First-principles data

Q: What does r²SCAN give for an Oᵢ center in ordered Ga₀.₈₇₅Al₀.₁₂₅As (F4̄3m) (ordered phase of the alloy)?
A: The d_min(O–Al), q = 0 is 1.70 angstrom and the d_min(O–Al), q = -2 is 1.84 angstrom.

Q: What does HSE give for O on P's site in Ga3AlP4 (P-43m) (an ordered alloy)?
A: The d_min(O–Al), q = +1 is 1.87 angstrom, the off-centre displacement of the O atom at charge +1 is 0.38 angstrom, the d_min(O–Al), q = 0 is 1.85 angstrom, the off-centre displacement of the O atom at charge 0 is 0.55 angstrom, the d_min(O–Al), q = -1 is 1.74 angstrom and the off-centre displacement of the O atom at charge -1 is 0.87 angstrom.